Computed values

formula	symmetry	case	functional	remark	result
corundum (alumina)	-	Ni substitutional on Al (Ni_Al), defects with charge -1 and 2 unpaired electrons, no phonon scattering by free carriers, mean over crystal directions	HSE06 (partly with r2SCAN force constants) + T-matrix and Boltzmann transport	the same calculation in r2SCAN missed its lab check on dopants that give free carriers; the defect's scattering is probably a little low; leaves out scattering by the defect's spin or reorientation	κ_L at 300 K with 1 × 10¹⁷ defects/cm³ 37.3 W/m-K; lattice thermal conductivity κ_L (300 K, 1e18 defects/cm³) 37.3 W/m-K; κ_ph (T = 300 K, n_def = 1 × 10¹⁹ cm⁻³) 36.7 W/m-K; phonon thermal conductivity at 300 K and a defect density of 1 × 10²⁰ cm⁻³ 32.3 W/m-K; lattice thermal conductivity (LTC) with 1 × 10^21 defects/cm^3 at T = 300 K 20.7 W/m-K
C (carbon)	#227	Na at a substitutional site (Na_C), q = +1, S = 2/2, without phonon–carrier scattering, n_def = 1×10²⁰ cm⁻³	PBEsol (partly with r2SCAN force constants) + T-matrix and Boltzmann transport	the same calculation in r2SCAN missed its lab check on dopants that give free carriers; leaves out scattering by the defect's spin or reorientation; rough, as its spin state depends on the k-points; sensitive to a small gap between the defect's levels	phonon thermal conductivity at 300 K with the defect's mass mismatch but unchanged force constants 1310 W/m-K; LTC at 300 K with the defect modelled solely by changes in interatomic force constants 572 W/m-K
ZnInGaO4 (indium gallium zinc oxide)	#160	Al substitutional on In (Al_In), ordered model, q = 0, defect density 1e20 cm⁻³, orientational average	r2SCAN + T-matrix and Boltzmann transport	this method missed its lab check; the real, disordered material conducts heat much less well	lattice thermal conductivity at 300 K with a boundary scattering length of 20 nm 5.36 W/m-K; lattice thermal conductivity at 300 K with a boundary scattering length of 100 nm 9.50 W/m-K; lattice thermal conductivity at 300 K with a boundary scattering length of 1000 nm 16.1 W/m-K
3C-SiC	F-43m	W on C's site, charge +4, W relaxed off the site, like an interstitial beside a vacancy, no free-carrier scattering	r2SCAN + T-matrix and Boltzmann transport	this method missed its lab check on dopants that give free carriers; the defect's scattering is probably a little low; may not be converged in the phonon mesh; rough, as it's largely extrapolated to long waves	lattice thermal conductivity (LTC) with 1 × 10^21 defects/cm^3 at T = 300 K 29.9 W/m-K
wurtzite aluminum nitride	-	O substitutional on N (O_N), defect charge -1, with off-site relaxation of O, no phonon scattering by electrons or holes, mean over crystal directions	r2SCAN + T-matrix and Boltzmann transport	this method missed its lab check on dopants that give free carriers; the defect's scattering is probably a little low	κ_L at 300 K with 1 × 10¹⁷ defects/cm³ 342 W/m-K; lattice thermal conductivity κ_L (300 K, 1e18 defects/cm³) 329 W/m-K; κ_ph (T = 300 K, n_def = 1 × 10¹⁹ cm⁻³) 266 W/m-K; phonon thermal conductivity at 300 K and a defect density of 1 × 10²⁰ cm⁻³ 119 W/m-K; lattice thermal conductivity (LTC) with 1 × 10^21 defects/cm^3 at T = 300 K 30.3 W/m-K
wurtzite gallium nitride	-	B substitutional on Ga (B_Ga), defect charge q = 0, orientation-averaged	HSE06 (partly with r2SCAN force constants) + T-matrix and Boltzmann transport	the same calculation in r2SCAN missed its lab check; from a small supercell, whose images affect the defect strongly	κ_L at 300 K with 1 × 10¹⁷ defects/cm³ 238 W/m-K; lattice thermal conductivity κ_L (300 K, 1e18 defects/cm³) 237 W/m-K; κ_ph (T = 300 K, n_def = 1 × 10¹⁹ cm⁻³) 222 W/m-K; phonon thermal conductivity at 300 K and a defect density of 1 × 10²⁰ cm⁻³ 158 W/m-K; lattice thermal conductivity (LTC) with 1 × 10^21 defects/cm^3 at T = 300 K 69.2 W/m-K
wurtzite beryllium oxide	-	C substitutional on Be (C_Be), +2 charge state, 1 × 10²⁰ defects per cm³, excluding scattering by free carriers, isotropic average	r2SCAN + T-matrix and Boltzmann transport	this method missed its lab check on dopants that give free carriers; the defect's scattering is probably a little low	LTC at 300 K with the defect modelled solely by changes in interatomic force constants 178 W/m-K
beta-gallium oxide	-	F at an interstitial site (F_i), -1 charge state, 1 × 10²⁰ defects per cm³, excluding scattering by free carriers, isotropic average	HSE06 (partly with r2SCAN force constants) + T-matrix and Boltzmann transport	the same calculation in r2SCAN missed its lab check on dopants that give free carriers; the defect's scattering is probably a little low	lattice thermal conductivity at 300 K with a boundary scattering length of 20 nm 5.02 W/m-K; lattice thermal conductivity at 300 K with a boundary scattering length of 100 nm 7.85 W/m-K; lattice thermal conductivity at 300 K with a boundary scattering length of 1000 nm 11.8 W/m-K
cubic indium phosphide	#216	Mg substitutional on In (Mg_In), charge state -1, free-carrier scattering neglected, defect concentration 1 × 10²⁰ cm⁻³	HSE06 (partly with r2SCAN force constants) + T-matrix and Boltzmann transport	the same calculation in r2SCAN missed its lab check on dopants that give free carriers; the defect's scattering is probably a little low; the change in the bonds probably reaches beyond the atoms calculated	LTC at 300 K with the defect modelled solely by changes in interatomic force constants 50.3 W/m-K
B1 magnesium oxide	-	N substitutional on O (N_O), electrically neutral, paramagnetic with 1 unpaired e⁻	r2SCAN + T-matrix and Boltzmann transport	this method missed its lab check; leaves out scattering by the defect's spin or reorientation; the change in the bonds probably reaches beyond the atoms calculated	κ_L at 300 K with 1 × 10¹⁷ defects/cm³ 53.8 W/m-K; lattice thermal conductivity κ_L (300 K, 1e18 defects/cm³) 53.6 W/m-K; κ_ph (T = 300 K, n_def = 1 × 10¹⁹ cm⁻³) 52.3 W/m-K; phonon thermal conductivity at 300 K and a defect density of 1 × 10²⁰ cm⁻³ 44.2 W/m-K; lattice thermal conductivity (LTC) with 1 × 10^21 defects/cm^3 at T = 300 K 24.2 W/m-K
cubic boron arsenide	#216	As vacancy, q = +1, no scattering by free electrons or holes	r2SCAN + T-matrix and Boltzmann transport	this method missed its lab check on dopants that give free carriers; rough, as it's largely extrapolated to long waves; a lower structure may have been missed; this charge state may not be the stable one	lattice thermal conductivity (LTC) with 1 × 10^21 defects/cm^3 at T = 300 K 32.3 W/m-K
zinc-blende Ge0.5Si0.5	-	B substitutional on Si (B_Si), ordered model, q = -1, n_def = 1×10²⁰ cm⁻³, without phonon-carrier scattering	r2SCAN + T-matrix and Boltzmann transport	this method missed its lab check on dopants that give free carriers; the real, disordered material conducts heat much less well	phonon thermal conductivity at 300 K with the defect's mass mismatch but unchanged force constants 120 W/m-K; LTC at 300 K with the defect modelled solely by changes in interatomic force constants 106 W/m-K
monoclinic hafnium oxide	#14	O vacancy, three-coordinate oxygen site, charge state +2, defect density 1 × 10^20 cm^-3, without electron-phonon scattering, unit cell with a < b < c	PBEsol (partly with r2SCAN force constants) + T-matrix and Boltzmann transport	the same calculation in r2SCAN missed its lab check on dopants that give free carriers; the defect's scattering is probably a little low; the host's anharmonic force constants fit less well than usual; a lower structure may have been missed; this charge state may not be the stable one	lattice contribution to the thermal conductivity parallel to a at 300 K 10.8 W/m-K; phonon thermal conductivity in the b direction at 300 K 12.2 W/m-K; κ_ph (⊥ ab, T = 300 K) 9.42 W/m-K
diamond cubic Si	Fd-3m	Mo on Si's site, neutral, 2 unpaired electrons	HSE06 (partly with r2SCAN force constants) + T-matrix and Boltzmann transport	the same calculation in r2SCAN missed its lab check; leaves out scattering by the defect's spin or reorientation; from a small supercell, whose images affect the defect strongly	κ_L at 300 K with 1 × 10¹⁷ defects/cm³ 173 W/m-K; lattice thermal conductivity κ_L (300 K, 1e18 defects/cm³) 166 W/m-K; κ_ph (T = 300 K, n_def = 1 × 10¹⁹ cm⁻³) 137 W/m-K; phonon thermal conductivity at 300 K and a defect density of 1 × 10²⁰ cm⁻³ 74.1 W/m-K
β-Si3N4	P63/m	V on Si's site, charge -1, 2 unpaired electrons, no free-carrier scattering, 1e20 defects/cm³, averaged over directions	PBEsol (partly with r2SCAN force constants) + T-matrix and Boltzmann transport	the same calculation in r2SCAN missed its lab check on dopants that give free carriers; the defect's scattering is probably a little low; leaves out scattering by the defect's spin or reorientation; this method makes the pure crystal's conductivity far too high	lattice thermal conductivity at 300 K with a boundary scattering length of 20 nm 16.1 W/m-K; lattice thermal conductivity at 300 K with a boundary scattering length of 100 nm 28.5 W/m-K; lattice thermal conductivity at 300 K with a boundary scattering length of 1000 nm 45.3 W/m-K
tetragonal germanium dioxide	-	As substitutional on Ge (As_Ge), +1 charge state, 1 × 10²⁰ defects per cm³, excluding scattering by free carriers, isotropic average	HSE06 (partly with r2SCAN force constants) + T-matrix and Boltzmann transport	the same calculation in r2SCAN missed its lab check on dopants that give free carriers; the defect's scattering is probably a little low; the change in the bonds probably reaches beyond the atoms calculated	LTC at 300 K with the defect modelled solely by changes in interatomic force constants 50.5 W/m-K